At the r2SCAN+rVV10 level, a single Mn adatom at a type-A step edge (square microfacet) of Cu(111) shows a distance to the nearest Cu atom at the step's foot of 2.52 Å, a Bader charge at the step's foot of 0.64 e and a magnitude of the Hirshfeld-partitioned spin moment at the step foot of 4.64 μ_B.